First-principles data

Q: What does r²SCAN+rVV10//rev-vdW-DF2 give for MoO2Cl2* on C2H5-precovered Mo(110), 3.6 C2H5 nm⁻² (1.12 nm² cell) (remark: the same calculation in rev-vdW-DF2 missed its lab check on clean surfaces; it may split as it lands)?
A: The E_ads (negative if bound) is -5.05 eV and the E_ads − E_ads(clean surface), positive if weaker is 0.52 eV.

Q: What does PBE0-D3(BJ) give for the gas-phase reaction GeH3(NEtMe) → GeH2 + HNEtMe?
A: The imaginary frequency of the transition state (absolute value) is 1473 cm-1, the transition-state Ge-H bond length (bond being broken) is 1.613 Å, the transition-state Ge-N bond length (bond being broken) is 1.993 Å and the forming N-H bond length in the transition state is 1.505 Å.

Task: estimate the RPBE ΔSCF on r²SCAN+rVV10 geometries result for a surface Ru atom (bonded to 8 Ru; level with the surface's top heavy atom; one of 8 alike) of bare Ru(10-10) slab.
Answer: binding energy Eb of the ruthenium 3d5/2 level with respect to the Fermi energy after calibration to one experimental line 279.51 eV and XPS chemical shift of Ru 3d5/2 from the substrate component -0.48 eV

Q: What does a collision-limit estimate on CCSD(T)//PBE0-D3(BJ) give for the gas-phase reaction HfF3Cl → HfF3 + Cl (remark: not checked against measurements)?
A: The upper limit of log10 k∞ (k∞ in s⁻¹) at 200 °C is -39.5, the upper limit of log10 k∞ (k∞ in s⁻¹) at 300 °C is -29.8 and the upper limit of log10 k∞ (k∞ in s⁻¹) at 400 °C is -22.9.

Task: estimate the PBE0-D3(BJ)//ωB97X-D3(BJ) result for F⁺ fragment ion production via e⁻ + ClF2 → ClF + F⁺ + 2e⁻ in the gas phase (remark: not checked against measurements).
Answer: minimum energy thermochemically required for the reaction at 0 K 18.39 eV

Q: What does PBEsol ΔSCF on r²SCAN+rVV10 geometries give for a surface Pt atom (bonded to 9 Pt, and to O of the adsorbate; 0.1 Å above the adsorbate-free surface's top heavy atom; one of 5 alike) beside the adsorbed product of the step RuO4 → RuO3* + O* on bare Pt(111) slab (coverage 0.94 per nm²) (remark: its lab check passed, but had no case like this; the program warned about the relaxation's electronic state; the product may have lower forms)?
A: The binding energy Eb of the platinum 4f7/2 level with respect to the Fermi energy after calibration to one experimental line is 71.23 eV and the XPS chemical shift of Pt 4f7/2 from the substrate component is 0.17 eV.

Q: What does r²SCAN+rVV10//rev-vdW-DF2 give for CoCp adsorbed on Co/Si-terminated CoSi(100) (remark: the same calculation in rev-vdW-DF2 missed its lab check; the slab's lower magnetic state isn't used)?
A: The E_f [reference phases: Co(s), CH4(g), H2(g)] is 5.01 eV.

Task: estimate the HSE06-D3//r²SCAN+rVV10 result for MeCHO adsorbed on amorphous SiO2 with 4.1 OH per nm² (coverage 0.69 per nm², reacted: its O on 1 Si, 1 of its C on 1 O, inserted into a surface bond, and in the surface 1 Si-O bond opened) (remark: the same calculation in r2SCAN+rVV10 missed its lab check; one small patch, and a learned potential made the glass; the surface is metastable, as it has a lower form; other products may be lower).
Answer: energy of reactive adsorption from the gas phase, negative for exothermic adsorption -1.62 eV

Q: What does ωB97M-V//ωB97X-D3(BJ) give for the gas-phase insertion Pt(MeCp)(CH3)3 + SiH2 → Pt(SiH2CH3)(MeCp)(CH3)2 (remark: this method missed its lab check on activation energies; a lower saddle may exist)?
A: The activation enthalpy at 298 K relative to the separated reactants on the singlet surface is 11.1 kJ/mol.

Q: What does r²SCAN-D4//ωB97X-D3(BJ) give for gaseous AlHEt (name: ethylhydridoaluminium)?
A: The IE_ad is 6.66 eV.

Q: What does RPBE give for carbon in Fd-3m, No. 227 (in uniaxial strain normal to (100), lateral lattice held) (remark: past the first instability in r2SCAN)?
A: The σ_true (tension, ε = 33%) is 208.1 GPa, the σ_true (tension, ε = 36%) is 214.2 GPa, the σ_true (tension, ε = 39%) is 214.6 GPa, the σ_true (tension, ε = 42%) is 211.6 GPa and the σ_true (tension, ε = 45%) is 204.5 GPa.

Task: estimate the r²SCAN+rVV10 result for a free-standing (101) film of 6 cation layers cut from tetragonal (P42/nmc) HfO2 (indexed on a 3.6 × 3.6 × 5.2 Å cell, bare, doped with 1 Ce for Hf per 45 Å² cell, dopants in the outermost cation layer) (remark: this method missed its lab check; the doped film is only metastable).
Answer: segregation energy from the film's middle (negative if favorable) -1.211 eV per Ce